Calculated properties

NiCaF$_6$ [R$\bar{3}$] by r²SCAN+U+rVV10 → mean atomic volume 12.3 Å3/atom